Calculated properties

1. amorphous InGaZnO<sub>4</sub> (a-InGaZnO<sub>4</sub>), In atom (neighbours O at 2.10, 2.11, 2.13 and 2.33 Å; H at 1.81 Å; nearest metal Ga at 2.91 Å; 1.81 Å from the defect) at interstitial H (charge -1; as H on metal; nearest metals In at 1.8 Å, In at 2.0 Å, Ga at 3.0 Å, Ga at 3.0 Å and In at 3.1 Å): r2SCAN meta-GGA (remark: not checked against measurements; a learned potential made the glass; usually not the lowest form at this charge; includes a lasting rearrangement of the glass; without the cell's charged background, about 0.2 eV higher per unit of positive charge; with the core hole its sign may differ) initial-state In 1s binding-energy shift (relative to its element's mean in the defect-free film) 0.28 eV, initial-state In 1s binding-energy shift (relative to the same atom without the defect) 0.04 eV